DFT results

| Crystal | Space group | Case | Theory | Remark | Electron band mass [m0] |
|---|---|---|---|---|---|
| C2H8CdN2O4Te2 | P21/c | at p = 8 GPa | r2SCAN meta-GGA | - | 1.14 |
| BaSr2Lu2O6 | I4/mmm | lattice parameters set to BaSr2Sc2O6 values | r2SCAN meta-GGA | - | 1.02 |
| BaSrLaBiO6 | Cm | - | mBJ | - | 0.58 |
| Al7Sb5As2 | R3m | +2% biaxial strain in the (0001) plane | r2SCAN meta-GGA | - | 0.21 |
| KCdGeO3F | P-6m2 | - | r2SCAN meta-GGA | - | 0.33 |
| La2AlLuO6 | Pm | - | GGA-PBEsol | - | 0.53 |
| Cs2SiH6 | Fm-3m | -2% uniaxial strain along [001] | HSE06 hybrid DFT | - | 0.43 |
| ZnGa2SnO6 | R3 | +1% uniaxial deformation along [11-20] | r2SCAN meta-GGA | - | 0.23 |
| Hf2ZrTiO8 | Pm | - | r2SCAN meta-GGA | - | 1.41 |
| InGaAl8As4P6 | Pm | ε_biax = +1.5% in the (001) plane | GLLB-SC | doubtful | 0.35 |
| C4H16Cl6N2Pt | Immm | -2.4% uniaxial deformation along [100] | HSE06+D3(BJ) | doubtful | 1.40 |
| Ta2Se5 | Pmmn | -1% biaxial strain in the (001) plane | r2SCAN+D3(BJ) | - | 0.49 |